[r2SCAN+rVV10] short-circuited Mo(110)/wurtzite Al0.67Sc0.33N(0001)/Mo(110) capacitor, 8 cation planes thick, ordered alloy with zigzag chains of the rarer cation, bcc Mo strained to fit the film, abrupt single-domain model, polarized from bottom to top, with one N moved from the film's outermost layer into the electrode at the bottom interface, one per 83 Å², neutral cell (remark: not checked against measurements): distance from the vacancy to the nearest Sc atom after relaxation = 1.92 Å, distance from the vacancy to the nearest N atom after relaxation = 2.86 Å, distance from the vacancy to the nearest Mo atom after relaxation = 2.00 Å, distance from the vacancy to the nearest Al atom after relaxation = 1.68 Å, distance from the moved N to the nearest Mo after relaxation = 2.00 Å
[PBEsol ΔSCF on r2SCAN geometries] m-HfO2, Nb-for-Hf substitution paired with a Mg-for-Hf substitution (Nb_Hf–Mg_Hf), charge -1, atom: Nb with 7 O at 1.87 to 2.27 Å, part of the defect (remark: such values missed their lab check, which had only other elements): Nb 3d BE shift referenced to the niobium-on-hafnium defect with charge +1 = -0.59 eV
[rev-vdW-DF2] SiO2(101) (α-cristobalite, 4.9 single silanols/nm²), band of the O-H stretch of hydrogen-bonded OH bonded to Si (one mode per cell) at the reacting site before the step Y-O-H* + HfCl4 → Y-O-HfCl3* + HCl (earlier: YCp3 binds at O-H and loses Cp as CpH, then H2O replaces the grafted group's Cp with OH, releasing CpH (twice)), computational cell 1.6 nm² in area (remark: one OH had gained or lost an atom beforehand, which the equation doesn't show): mean length of the bonds involved in the stretch = 0.982 Å
[DD-RSH-CAM] tungstenite (WS2) (#194), interstitial Mo (Mo_i) (remark: a lower state may be missing; less sure for a partly filled d or f shell; a charge may not be stable; this method missed its lab check): triple donor level (3+/2+) above Ev = 0.01 eV, triple donor level (3+/2+) below Ec = 1.61 eV, acceptor level (0/1-) above Ev = 1.39 eV, acceptor level (0/1-) below Ec = 0.23 eV
[HSE06 on r2SCAN geometries] amorphous ternary oxide containing indium and zinc in a mole ratio of 2 to 1, In atom (bonded to 6 O at 2.14 to 2.26 Å), quenched structure 4, no defects (remark: such values missed their lab check, which had only other elements; a learned potential made the glass): ¹¹⁵In C_Q = 122 MHz
[optB88-vdW on rev-vdW-DF2 geometries] bare Ru(0001) surface, ordered monolayer of the alcohol C10H5F17O (R-OH → RO* + ½ H2, R = 1H,1H,2H,2H-perfluorodecyl), grafting density 2.27 molecules/nm², 1 per simulation cell (remark: not checked against measurements): SAM formation energy per molecule vs the unfunctionalized surface and gas-phase precursor (negative if exothermic) = -1.74 eV
[DD-r2SCAN] beta-Ga2O3 (C2/m), Ca on Ga's site next to a vacancy of Ga, on the Ga site with 4 O neighbours at a mean 1.84 Å and the Ga site with 6 O neighbours at a mean 2.00 Å, net spin 1 μB at charge +1 and 2 μB at charge 0 (remark: the same atoms are lower as another defect; the spin is unsure; may be a broken-symmetry spin state; the host also self-traps holes; such barriers missed their lab check, and real ones can be far lower): Marcus barrier height for hole trapping at the defect with charge 0 = 0.04 eV
[DD-r2SCAN] Si-I, substitutional Te paired with substitutional As (Te_Si–As_Si), ground-state configuration in each charge state (remark: the pair may not be bound): relaxation volume of the defect with charge +2, electron chemical potential at the VBM = 17.5 Å3, relaxation volume (charge state +2, electron reservoir at the CBM) = 12.0 Å3, ∂E^f/∂ε_biax, (001) plane, tensile ε > 0, q = +2, EF = VBM = -137 meV/%, strain derivative of the defect formation energy for uniaxial stress along [110] (tensile strain positive), charge state +2, EF at the VBM, minimum over defect orientations = -93 meV/%, max ∂E_form/∂ε for [110] uniaxial stress, tension positive, maximum taken over orientations, charge state q = +2, εF = VBM = -35 meV/%
[r²SCAN] H migration along the Σ5 (210)[001] symmetric tilt grain boundary in fcc Ag (remark: this method missed its lab check): diffusion barrier of interstitial H along [001] = 0.15 eV, diffusion barrier of interstitial H along [1-20] = 0.17 eV
[r²SCAN] ScAl (#221), free-standing [100] nanowire (d = 0.6 nm), modeled as a periodic Al3Sc2 cell of 5 atoms (remark: magnetic here, unlike the bulk, perhaps spuriously; functionals differ widely on its moments; another spin state competes): N(EF) = 0.265 states/(eV atom)
[r2SCAN-D4//ωB97X-D3(BJ)] reactant complex of the gas-phase abstraction Pt(CH3)3Cp + O → Pt(CH2)(CH3)2Cp + OH, spin triplet (remark: not checked against measurements): ΔH_298 with respect to the isolated reactants = -40.4 kJ mol⁻¹
[r2SCAN+rVV10 on r2SCAN geometries] an extra Rh atom in hydrogenated amorphous silicon, with 10% H, mean over cells' lowest sites (remark: not checked against measurements; a learned potential made the glass; a charge between them is left out, as it didn't stay on the guest): transition level (1+/1-) above Ev = 0.54 eV
[G₀W₀@r2SCAN + r2SCAN+rVV10 relaxation energies] ordered AlSb0.75As0.25 (#215), interstitial O (O_i), chemically ordered alloy (remark: not converged with the cell's size; a lower state may be missing; spin-orbit coupling matters here, and is left out; a charge may not be stable; not checked against measurements): acceptor level (0/1-) above Ev = 0.73 eV, double acceptor level (1-/2-) above Ev = 0.62 eV
[PBEsol ΔSCF on HSE06+D3(BJ) geometries] single-layer WSe2 with an amorphous HfO2 overlayer, O atom (bonded to 3 Hf at 2.09 to 2.19 Å; 3.1 Å from the defect's centre; 4.6 Å into the amorphous HfO2 from the interface) at an O vacancy (charge +2; 6.4 Å into the amorphous HfO2 from the interface) in a stack (remark: atoms' shifts narrowly missed their lab check; one small model of the interface; includes a wider rearrangement of the stack; an unsure alignment; atoms move off their sites; the defect has rebonded away from its first site): O 1s CLS vs. the same atom with the defect absent = 0.66 eV, initial-state contribution to the O 1s core-level shift relative to the same atom without the defect = 0.71 eV, final-state (screening) contribution to the O 1s binding energy shift relative to the same atom in the defect-free structure = -0.05 eV
[HSE06 on r2SCAN geometries] amorphous In-Zn oxide (In:Zn = 1:2), Zn atom (bonded to 4 O at 1.97 to 2.07 Å), defect-free, quenched sample 4 (remark: such values missed their lab check; a learned potential made the glass): ⁶⁷Zn quadrupolar coupling constant C_Q = 25.7 MHz
[rev-vdW-DF2] unmodified ZrO2(-111) in the monoclinic phase, ordered monolayer of the thiol C6H5F9S (R-SH → RS* + H*, R = 1H,1H,2H,2H-perfluorohexyl, H* on a surface anion), grafting density 3.38 molecules/nm², 3 per simulation cell (remark: not checked against measurements; protons moved, so the layer isn't quite the equation's product): SAM formation energy per molecule vs the unfunctionalized surface and gas-phase precursor (negative if exothermic) = -1.63 eV, area-normalised energy of reaction between the uncoated substrate and the vapour (negative when exothermic) = -5.5 eV/nm²